With transition-state theory on rev-vdW-DF2//r2SCAN+rVV10 (no better than guessing on published processes), we obtain for the initial uptake of WCl5 after the inhibitor aniline (100 Pa; a layer with a one-molecule gap in each cell wherever it stays) on bare TiN(100) versus amorphous Al2O3 with 7.2 OH per nm² (10 Pa precursor partial pressure) (remark: this method missed its lab check on sticking probabilities; first steps on ideal surfaces, not a film's selectivity; one patch of a glass that a learned potential made; the slab has a lower form; this approach missed its lab check on selectivity; uptake on TiN(100) is rough) a log10 of the uptake rate ratio, TiN(100) versus Al2O3, 250 °C of 0.0.